Pmmn Cu3Sn(100) grown on Fm-3m Cu(110); r2SCAN+rVV10; work of separation (WoS) 2.81 J/m^2; closest atomic contact across the interface 2.34 Å; contact potential difference V_CPD 0.163 eV
Pm-3m FeCo(110) grown on Fd-3m MgAl2O4(110); r2SCAN+rVV10 (remark: this method failed a lab check: work of separation); work of separation (WoS) 1.44 J/m^2
InAs/In0.75Al0.25As0.125P0.875 heterojunction grown on In0.75Al0.25As(001); HSE06 + spin-orbit coupling; conduction band step from InAs to In0.75Al0.25As0.125P0.875 0.734 eV; valence band step from In0.75Al0.25As0.125P0.875 to InAs 0.410 eV; calculated energy gap of InAs 0.316 eV; calculated energy gap of In0.75Al0.25As0.125P0.875 1.46 eV
1L-PtS2/1L-Mo0.75W0.25S2; r2SCAN+rVV10 with HSE06 band edges (remark: this method failed a lab check: barrier for holes); valence band step from PtS2 to Mo0.75W0.25S2 0.742 eV